{"compound": "α-cristobalite SiO₂(101) surface with 4.9 single silanol groups per nm²", "system": "C atom (in C9H23Al2O2; bonded to 3 H and Al; one of 3 alike) of the adsorbed product of the step O-SiMe3* + [AlMe2(OiPr)]2 → O-Al2Me3(OiPr)2* + SiMe4 (earlier: SiMe3(NMe2) binds at O-H and loses NMe2 as HNMe2), adsorption density 0.61 nm⁻²", "method": "r2SCAN ΔSCF on r2SCAN+rVV10 geometries", "remark": "not checked against measurements; the product may have lower forms", "core-level C 1s binding-energy shift (relative to C bonded to 3 H and Al in gaseous [AlMe2(OiPr)]2) [eV]": 0.02, "initial-state part of the C 1s shift (relative to C bonded to 3 H and Al in gaseous [AlMe2(OiPr)]2) [eV]": 0.74, "final-state (screening) part of the C 1s shift (relative to C bonded to 3 H and Al in gaseous [AlMe2(OiPr)]2) [eV]": -0.72}